Calculated properties

[r2SCAN+D3(BJ)] ordered AlP0.6As0.4 (Cm), Vac_Al× defect (site 2 of 5), 30-atom cell, from the pure elements (remark: doubtful: it includes the strain energy of another functional's geometry): defect formation energy = 4.81 eV
[revTPSS] MgZn2S2Se (P3m1), Mg_i× defect, 24-atom cell, from the pure elements (remark: doubtful: it includes the strain energy of another functional's geometry): defect formation energy = 1.59 eV
[GGA-PBEsol] ordered Sn0.5Ge0.25Si0.25O2 (C2/m), Ge_Sn× defect, 36-atom cell, from the pure elements (remark: doubtful: it includes the strain energy of another functional's geometry): defect formation energy = -0.70 eV
[PET-OMAD-S (machine-learned potential)] GeBiSbSe4 (R3m), Vac_Se× defect (next to 3 Bi and 3 Ge), 28-atom cell, from the pure elements (remark: doubtful: it includes the strain energy of another functional's geometry): defect formation energy = 1.74 eV
[PET-OMAD-S+D3(BJ) (machine-learned potential)] ordered Sb2Se1.5Te1.5 (P1), Te_Sb× defect (site 2 of 4), 30-atom cell, from the pure elements: defect formation energy = 0.69 eV
[SevenNet-l3i5 (machine-learned potential)] TiTaSi4 (F222), neutral Ta-on-Ti antisite, 36-atom cell, from the pure elements: defect formation energy = 0.30 eV
[MACE-MPA-0 (machine-learned potential)] In2GaAlO6 (R3), neutral Li interstitial, 40-atom cell, from the pure elements: defect formation energy = -0.06 eV
[PBE+D3(BJ)] zinc-blende ZnSe (F-43m), neutral Li interstitial, 32-atom cell, Zn-rich (remark: doubtful: it includes the strain energy of another functional's geometry): defect formation energy = 0.60 eV
[SevenNet-l3i5+D3(BJ) (machine-learned potential)] ordered ZnGa0.5Al1.5O4 (R-3m), Vac_O× defect (next to 2 Al, 1 Ga and 1 Zn), 28-atom cell, from the pure elements: defect formation energy = 5.92 eV
[GGA-PBE] LiAgTaNbO6 (C2), neutral Nb interstitial, 30-atom cell, from the pure elements: defect formation energy = 1.87 eV
[PET-MAD-S 1.6 (machine-learned potential)] TaSiC2 (P3m1), Si_Ta× defect (site 2 of 2), 32-atom cell, from the pure elements: defect formation energy = 0.33 eV
[GGA-PBE] VReB4 (P-6m2), Va_Re× defect, 24-atom cell, from the pure elements (remark: doubtful: it includes the strain energy of another functional's geometry): defect formation energy = 6.34 eV
[PBE+D3(BJ)] NbS2 (P63/mmc), Vac_S× defect, 24-atom cell, S-rich: defect formation energy = 2.74 eV
[GGA-PBE] zinc-blende AlP (F-43m), Vac_Al× defect, 54-atom cell, P-rich: defect formation energy = 3.66 eV
[r²SCAN] WCr2Si6 (C222), Cr_W× defect, 36-atom cell, from the pure elements (remark: doubtful: it includes the strain energy of another functional's geometry): defect formation energy = -0.01 eV
[MACE-MPA-0 (machine-learned potential)] Ga2Al2GeO8 (C2/m), Ge_i× defect, 26-atom cell, from the pure elements: defect formation energy = 3.79 eV